Simulation summary

Within transition-state theory on optB88-vdW//r²SCAN+rVV10, the reaction O-H* + RuO4 → O-RuO3(OH)* at a full inhibitor layer of butyl(dimethylamino)dimethylsilane (bound by SiMe2(nBu)(NMe2) + H* → SiC6H15* + C2H7N; 2.1 per nm²) on amorphous SiO2 surface bearing 4.1 OH groups per nm² (supercell area 1.45 nm², p_gas = 10 Pa) (remark: not checked against measurements; one patch of a glass that a learned potential made; the slab has a lower form; with estimated vibrations) is found to have a log10 of the surface reaction rate constant relative to the adsorbed state, k in s⁻¹, T = 250 °C of -2.5.